DFT results

compound, space group, case, functional, mean in-plane stress σ∥ (positive = tensile) [GPa]
KLaNBr, R3m, biaxially strained by -0.8% in the (11-20) plane, PBEsol, -0.624
LiSbO2, Pmma, +2% biaxial strain in the (001) plane, PBE, 3.381
FePtNi6, P4/mmm, biaxially strained by +3% in the (001) plane, PBEsol, 6.585
Si5GeN8, Pm, biaxially strained by -3% in the (001) plane, r2SCAN, -15.33